[VASP (PBEsol, Makov-Payne)] threefold F beside Ti in polar HfO2 at Δμ(O) = −4.5 eV (remark: Fermi level 2 eV below the conduction edge): formation energy = -1.45 eV